Simulation summary

Calculations on RhInSn in Ima2 with LDA (remark: doubtful: it includes the strain energy of another functional's geometry) yield a mixing enthalpy with respect to I4/mcm RhSn2 and I4/mcm RhIn2 of -0.940 meV per atom.